| compound | space group | system | theory | remark | result |
|---|---|---|---|---|---|
| wurtzite AlN | P63mc | Li on Al's site next to Sc on Al's site, charge +1, spin 3/2, about Cs symmetry, nucleus: N with 2 Al at 1.86 Å, 1 Li at 1.99 Å and 1 Sc at 2.03 Å, 3.28 Å from the atom with the most spin | HSE06 hybrid DFT | - | a<sub>iso</sub>(¹⁴N) 6.42 MHz; ¹⁴N anisotropic hyperfine constant b (A∥ = a + 2b) 3.03 MHz; quadrupolar coupling constant C<sub>Q</sub> for nitrogen-14 1.72 MHz; quadrupole asymmetry parameter 0.78; atomic spin population (Voronoi partitioning) 0.261 electrons; local s-channel spin population (PAW-sphere projection) 0.010 electrons |
| BN | F-43m | Mg on B's site next to interstitial H, charge -1, spin 1/2, about C3v symmetry, nucleus: N with 3 B at 1.50 to 1.51 Å and 1 Mg at 1.85 Å, 2.0 Å from the atom with the most spin, mean of 3 alike | PBEsol on HSE06 geometries | this charge is never the stable one | a<sub>iso</sub>(¹⁴N) 12.7 MHz; ¹⁴N anisotropic hyperfine constant b (A∥ = a + 2b) 2.87 MHz; quadrupolar coupling constant C<sub>Q</sub> for nitrogen-14 -3.11 MHz; atomic spin population (Voronoi partitioning) 0.049 electrons |
| β-Si3N4 | P63/m | C on Si's site next to Hf on Si's site, charge +1, spin 1/2, about C1 symmetry, nucleus: N with 2 Si at 1.73 Å, with the most spin | r2SCAN on HSE06 geometries | in a test radical the isotropic part was over 25% off the all-electron value | a<sub>iso</sub>(¹⁴N) 46.0 MHz; ¹⁴N anisotropic hyperfine constant b (A∥ = a + 2b) 35.7 MHz |
| GaN | - | substitutional Al impurity at the Ga site neighboring a substitutional Mg impurity at the Ga site, charge 0, spin 1/2, about C1 symmetry, nucleus: N with 3 Ga at 1.90 to 1.91 Å and 1 Mg at 2.05 Å, with the most spin | DD-PBE0 on HSE06 geometries | may not be the lowest state of this charge; not fully relaxed; the cell is far too small for this state | a<sub>iso</sub>(¹⁴N) 1.50 MHz; ¹⁴N anisotropic hyperfine constant b (A∥ = a + 2b) 2.89 MHz; quadrupolar coupling constant C<sub>Q</sub> for nitrogen-14 -1.42 MHz; atomic spin population (Voronoi partitioning) 0.055 electrons |